## clean Ru(0001), Cl atom (bonded to Hf, and to 2 Ru of the surface; one of 2 alike) of intact adsorbed HfCp2Cl2, coverage 0.99 × 10¹⁴ cm⁻²
r²SCAN ΔSCF on r²SCAN+rVV10 geometries results
remark: not checked against measurements; at best metastable, as a reacted form is lower
core-level Cl 2p3/2 binding-energy shift (relative to Cl bonded to Hf in gaseous HfCp2Cl2, after adding the adsorbate-free surface's work function): 0.08 eV
initial-state part of the Cl 2p3/2 shift (relative to Cl bonded to Hf in gaseous HfCp2Cl2, after adding the adsorbate-free surface's work function): 2.78 eV
final-state (screening) part of the Cl 2p3/2 shift (relative to Cl bonded to Hf in gaseous HfCp2Cl2, after adding the adsorbate-free surface's work function): -2.70 eV

## clean Ir(111), Cl atom (in Cl3Ge; bonded to Ge) of reacted GeCl4 (split into Cl3Ge (on Ir) and Cl (on Ir)), coverage 0.98 × 10¹⁴ cm⁻²
RPBE ΔSCF on r²SCAN+rVV10 geometries results
remark: not checked against measurements; other products may be lower; a charge-transfer final state, so the main line may lie higher
core-level Cl 2p3/2 binding-energy shift (relative to Cl bonded to Ge in gaseous GeCl4, after adding the adsorbate-free surface's work function): -2.40 eV

## bare Si(111), with adatoms and rest atoms (2×2), Cl atom (bonded to Si of the surface) of reacted HfCl4 (split into Cl3Hf (on Si) and Cl (on Si)), coverage 0.65 per nm²
r²SCAN ΔSCF on r²SCAN+rVV10 geometries results
remark: not checked against measurements; the real surface's full reconstruction is left out; other products may be lower
core-level Cl 2p3/2 binding-energy shift (relative to Cl bonded to Hf in gaseous HfCl4): -2.20 eV
initial-state part of the Cl 2p3/2 shift (relative to Cl bonded to Hf in gaseous HfCl4): -0.28 eV
final-state (screening) part of the Cl 2p3/2 shift (relative to Cl bonded to Hf in gaseous HfCl4): -1.92 eV

## amorphous SiO$_2$ after drying, with 1.4 free OH/nm² and exposed, strained Si centers, Cl atom (in C3H7Cl2Si; bonded to Si; accepting an H bond from O; one of 2 alike) of reacted Si(nPr)Cl3 (split into C3H7Cl2Si (on O) and Cl (on Si)), coverage 0.69 × 10¹⁴ cm⁻²
HSE06 ΔSCF on r²SCAN+rVV10 geometries results
remark: not checked against measurements; one small patch, and a learned potential made the glass; the surface is metastable, as it has a lower form; other products may be lower
core-level Cl 2p3/2 binding-energy shift (relative to Cl bonded to Si in gaseous Si(nPr)Cl3): -0.41 eV

## hydroxylated m-HfO$_2$($\bar{1}$11) slab with 2.3 singly coordinated and 2.3 bridge-bonded OH groups per nm² of surface, Cl atom (bonded to Si, and to Hf of the surface; Cl-Si 2.14 Å, Cl-surface Hf 2.99 Å) of intact adsorbed Si(nPr)Cl3, coverage 0.76 × 10¹⁴ cm⁻²
PBEsol ΔSCF on r²SCAN+rVV10 geometries results
remark: not checked against measurements; at best metastable, as a reacted form is lower
core-level Cl 2p3/2 binding-energy shift (relative to Cl bonded to Si in gaseous Si(nPr)Cl3): -1.28 eV

## amorphous Si$_3$N$_4$ bearing 4.3 NH$_2$ groups and 4.3 NH groups per square nanometer, Cl atom (bonded to Si; accepting an H bond from N; one of 2 alike) of intact adsorbed SiCl4, coverage 0.86 × 10¹⁴ cm⁻²
r²SCAN ΔSCF on r²SCAN+rVV10 geometries results
remark: not checked against measurements; one small patch, and a learned potential made the glass; the surface is metastable, as it has a lower form; a bond of the surface opens
core-level Cl 2p3/2 binding-energy shift (relative to Cl bonded to Si in gaseous SiCl4): -3.42 eV
initial-state part of the Cl 2p3/2 shift (relative to Cl bonded to Si in gaseous SiCl4): -2.19 eV
final-state (screening) part of the Cl 2p3/2 shift (relative to Cl bonded to Si in gaseous SiCl4): -1.23 eV

## bare α-Al2O3(0001), Cl atom (bonded to Ta, and to Al of the surface; one of 3 alike) of intact adsorbed TaCl5, coverage 0.73 per nm²
r²SCAN ΔSCF on r²SCAN+rVV10 geometries results
remark: not checked against measurements
core-level Cl 2p3/2 binding-energy shift (relative to Cl bonded to Ta in gaseous TaCl5, 2.32 Å from its heavy neighbour): -0.79 eV
initial-state part of the Cl 2p3/2 shift (relative to Cl bonded to Ta in gaseous TaCl5, 2.32 Å from its heavy neighbour): -0.09 eV
final-state (screening) part of the Cl 2p3/2 shift (relative to Cl bonded to Ta in gaseous TaCl5, 2.32 Å from its heavy neighbour): -0.70 eV

## clean Rh(111), Cl atom (bonded to Nb, and to 2 Rh of the surface; one of 2 alike) of intact adsorbed NbCl5, coverage 1.01 × 10¹⁴ cm⁻²
r²SCAN ΔSCF on r²SCAN+rVV10 geometries results
remark: not checked against measurements; at best metastable, as a reacted form is lower
core-level Cl 2p3/2 binding-energy shift (relative to Cl bonded to Nb in gaseous NbCl5, 2.32 Å from its heavy neighbour, after adding the adsorbate-free surface's work function): -1.69 eV
initial-state part of the Cl 2p3/2 shift (relative to Cl bonded to Nb in gaseous NbCl5, 2.32 Å from its heavy neighbour, after adding the adsorbate-free surface's work function): 0.90 eV
final-state (screening) part of the Cl 2p3/2 shift (relative to Cl bonded to Nb in gaseous NbCl5, 2.32 Å from its heavy neighbour, after adding the adsorbate-free surface's work function): -2.59 eV